[HISS] YNbSn (100) [P4/nmm], d_slab = 6.2 Å (remark: doubtful: it includes the strain energy of another functional's geometry): surface energy = 1.70 J/m2
[DFT-PBEsol] SnGeSSe (100) [Pmmn], d_slab = 6.0 Å: surface energy = 0.58 J/m2